Simulation summary

crystal  system  theory  remark  result
amorphous SrTiO3  reaction Sr-O + HCl → Sr-Cl + H-O of one molecule with one Sr-O bond, at one 2.59 Å bond picked as typical, with the attacked Sr bonded to 7 O, and the leaving O to 1 Ti and 3 Sr at angles of 89°, 97° and 110° to the bond  PBE0-D3(BJ) on r²SCAN+rVV10 geometries  a learned potential made the glass; the molecule falls apart with no barrier  theoretical gap of the cell at Γ (in the product) 4.80 eV
a-GeO2  reaction Ge-O + CH3OH → Ge-OCH3 + H-O of one molecule with one Ge-O bond, local geometry of one site selected for a low transition state: Ge–O 1.75 Å, Ge–O–Ge 113°, 4 O nearest neighbours at the attacked Ge, 2 Ge at the leaving O  PBE0-D3(BJ) on r²SCAN+rVV10 geometries  a learned potential made the glass; the attacked bond doesn't fully break  theoretical gap of the cell at Γ (at the transition state) 5.78 eV; theoretical gap of the cell at Γ (in the product) 5.20 eV
a-GeSe  reaction Ge-Ge + H2S → Ge-SH + H-Ge of one molecule with one Ge-Ge bond, at one 2.5 Å bond picked for a low product and as typical, with the attacked Ge bonded to 3 Se and 1 Ge, and the leaving Ge to 4 Ge at angles of 82°, 107° and 112° to the bond  PBE0-D3(BJ) on r²SCAN+rVV10 geometries  a learned potential made the glass  theoretical gap of the cell at Γ (before the molecule comes) 1.97 eV; theoretical gap of the cell at Γ (with the molecule beside it, before it reacts) 1.98 eV; theoretical gap of the cell at Γ (at the transition state) 1.82 eV; theoretical gap of the cell at Γ (in the product) 2.14 eV
a-GeS2  reaction S-S + HBr → S-Br + H-S of one molecule with one S-S bond, at one 2.06 Å bond picked as typical, with the attacked S bonded to 2 S, and the leaving S to 1 S and 1 Ge at an angle of 96° to the bond  PBE0-D3(BJ) on r²SCAN+rVV10 geometries  a learned potential made the glass  theoretical gap of the cell at Γ (before the molecule comes) 3.29 eV; theoretical gap of the cell at Γ (with the molecule beside it, before it reacts) 3.27 eV; theoretical gap of the cell at Γ (at the transition state) 2.62 eV; theoretical gap of the cell at Γ (in the product) 3.20 eV
amorphous TiSi2O6  reaction Si-O + NH3 → Si-NH2 + H-O of one molecule with one Si-O bond, at one 1.61 Å bond picked as typical, with the attacked Si bonded to 4 O, and the leaving O to 2 Si at an angle of 134° to the bond  PBE0-D3(BJ) on r²SCAN+rVV10 geometries  a learned potential made the glass  theoretical gap of the cell at Γ (before the molecule comes) 5.76 eV; theoretical gap of the cell at Γ (with the molecule beside it, before it reacts) 5.85 eV
a-Ga2O3  reaction Ga-O + HBr → Ga-Br + H-O of one molecule with one Ga-O bond, scission of a representative 1.84 Å bond, with 4 O around the attacked gallium and 3 Ga around the leaving oxygen, whose other bonds lie 114° and 114° from it  PBE0-D3(BJ) on r²SCAN+rVV10 geometries  a learned potential made the glass; the molecule falls apart with no barrier; the attacked bond doesn't fully break  theoretical gap of the cell at Γ (in the product) 3.94 eV
amorphous SnO2  reaction Sn-O + HCl → Sn-Cl + H-O of one molecule with one Sn-O bond, at one 1.92 Å bond picked for a low transition state, with the attacked Sn bonded to 6 O, and the leaving O to 2 Sn at an angle of 140° to the bond  PBE0-D3(BJ) on r²SCAN+rVV10 geometries  a learned potential made the glass; the molecule falls apart with no barrier; the attacked bond doesn't fully break  theoretical gap of the cell at Γ (in the product) 2.81 eV
a-ZnSnO3  reaction Zn-O + HCl → Zn-Cl + H-O of one molecule with one Zn-O bond, for cleavage of one typical 2.1 Å bond between the Zn under attack (bound to 6 O) and the departing O (bound to 3 Zn and 1 Sn, at 89°, 107° and 148° to that bond)  PBE0-D3(BJ) on r²SCAN+rVV10 geometries  a learned potential made the glass; the molecule falls apart with no barrier  theoretical gap of the cell at Γ (in the product) 3.01 eV
a-La2Si2O7  reaction La-O + HCl → La-Cl + H-O of one molecule with one La-O bond, at one typical 2.64 Å bond of the attacked LaO8 unit, leaving-group O attached to 1 Si and 3 La, its other bonds at 94°, 98° and 113° to this one  r²SCAN+rVV10  a learned potential made the glass; the molecule falls apart with no barrier; the attacked bond doesn't fully break  theoretical gap of the cell at Γ (in the product) 4.85 eV
a-SiO2 with OH:Si = 1:6 (Si36O75H6 cell)  reaction Si-O + H2S → Si-SH + H-O of one molecule with one Si-O bond, a single 1.61 Å bond, picked for its low product energy, between the attacked Si (bound to 4 O) and the leaving O (bound to 2 Si, bond angle 141°)  PBE0-D3(BJ) on r²SCAN+rVV10 geometries  the glass is a bond-switching model  theoretical gap of the cell at Γ (before the molecule comes) 8.18 eV; theoretical gap of the cell at Γ (with the molecule beside it, before it reacts) 5.93 eV; theoretical gap of the cell at Γ (at the transition state) 7.20 eV; theoretical gap of the cell at Γ (in the product) 6.51 eV
amorphous C96H54 (a-C:H, [H] = 36 at.%)  reaction C=C + HCl → C(Cl)-CH of one molecule with one C=C bond, at one 1.32 Å bond picked as typical, with the attacked C bonded to 3 C, and the double bond's other C to 1 H and 2 C at angles of 117° and 122° to the bond  r²SCAN+rVV10  the glass is a bond-switching model  theoretical gap of the cell at Γ (before the molecule comes) 2.22 eV; theoretical gap of the cell at Γ (with the molecule beside it, before it reacts) 2.39 eV; theoretical gap of the cell at Γ (at the transition state) 2.09 eV; theoretical gap of the cell at Γ (in the product) 2.28 eV
a-MgSiO3  reaction Mg-O + NH3 → Mg-NH2 + H-O of one molecule with one Mg-O bond, at one typical 2.19 Å bond of the attacked MgO6 unit, leaving-group O attached to 1 Si and 3 Mg, its other bonds at 90°, 90° and 99° to this one  PBE0-D3(BJ) on r²SCAN+rVV10 geometries  a learned potential made the glass  theoretical gap of the cell at Γ (before the molecule comes) 6.43 eV; theoretical gap of the cell at Γ (with the molecule beside it, before it reacts) 6.68 eV; theoretical gap of the cell at Γ (in the product) 5.29 eV
a-WO3  reaction W-O + HCl → W-Cl + H-O of one molecule with one W-O bond, at one typical W–O bond of length 1.69 Å, with 5 O on the attacked W and 1 W on the leaving O  PBE0-D3(BJ) on r²SCAN+rVV10 geometries  a learned potential made the glass; its cells are open ones, with large voids; the attacked bond doesn't fully break  theoretical gap of the cell at Γ (at the transition state) 3.94 eV; theoretical gap of the cell at Γ (in the product) 3.95 eV
amorphous SiOCN containing 11 atomic percent hydrogen (modeled as Si40O40N18C10H14)  reaction Si-O + HBr → Si-Br + H-O of one molecule with one Si-O bond, one typical bond, r = 1.62 Å, θ(Si–O–Si) = 120°, nearest neighbors of attacked Si: 3 O and 1 N, of leaving O: 2 Si  r²SCAN+rVV10  the glass is a bond-switching model; the attacked bond doesn't fully break  theoretical gap of the cell at Γ (in the product) 4.40 eV
organosilicate glass (SiCOH) with CH2 as a quarter of its bridges (modelled as Si32C16O48H32)  reaction Si-C + H2S → Si-SH + H-C of one molecule with one Si-C bond, at one 1.87 Å bond picked for a low transition state, with the attacked Si bonded to 2 O and 2 C, and the leaving C to 2 H and 2 Si at angles of 109°, 110° and 111° to the bond  PBE0-D3(BJ) on r²SCAN+rVV10 geometries  the glass is a bond-switching model  theoretical gap of the cell at Γ (before the molecule comes) 7.17 eV; theoretical gap of the cell at Γ (with the molecule beside it, before it reacts) 7.13 eV; theoretical gap of the cell at Γ (at the transition state) 5.84 eV; theoretical gap of the cell at Γ (in the product) 6.71 eV
hydrogenated amorphous silicon carbonitride (SiCN:H) with 21% H (modelled as Si46N32C26H28)  reaction Si-H + H2 → Si-H + H2 of one molecule with one Si-H bond, at one 1.46 Å bond picked as typical, with the attacked Si bonded to 1 H and 3 N, and the leaving H to 1 Si  PBE0-D3(BJ) on r²SCAN+rVV10 geometries  the glass is a bond-switching model; this glass's gap and easiest reactions may be those of defects  theoretical gap of the cell at Γ (before the molecule comes) 4.64 eV; theoretical gap of the cell at Γ (with the molecule beside it, before it reacts) 4.63 eV; theoretical gap of the cell at Γ (at the transition state) 4.62 eV; theoretical gap of the cell at Γ (in the product) 4.64 eV